Computed values

According to r2SCAN+rVV10, HgBa2As2 (space group Cmc2_1) has a volume of 32.2 Å³ per atom.
At the r2SCAN level, MnFeSiN3 (space group Cc) shows a volume of 10.7 Å³ per atom.
According to r2SCAN, cubic double perovskite MoCrSr2O6 has a density of 5.83 g/cm³, a cohesive energy of 5.75 eV/atom and a states at Fermi level of 0.21 per eV per atom.
According to r2SCAN+rVV10, InCd2CuSe4 (space group Cm) has a magnetic moment of 0.00 μB per atom.
At the r2SCAN with independent particles and HSE06's gap, at long wavelengths level, AgTlS (space group Cmcm) (gap: HSE06, wavelength: 589, thickness: 500) shows a long-wave refractive index by independent particles of 2.99 and a long-wave birefringence by independent particles of 0.196.
At the PBE level, A15 Zr3Au (space group Pm-3n) shows a density of 9.28 g/cm³, an energy above competing phases of -41 meV/atom, a cohesive energy of 5.77 eV/atom and a states at Fermi level of 1.08 per eV per atom.
According to HSE06, ordered ZnTe0.8S0.2 (space group R3m) has a calculated least direct gap of 1.46 eV.
At the PBE level, Zr5GeSb3 (space group P63/mcm) shows a formation energy of -0.81 eV per atom.